Calculated properties

Calculations on monoclinic TiZr2S2Se4 in C2/m with DFT-LDA yield a computed electronic band gap of 0.00 eV. With PET-MAD-S 1.6 (machine-learned potential), we obtain for orthorhombic Pd3In in Pmmn a compression modulus of 139 GPa.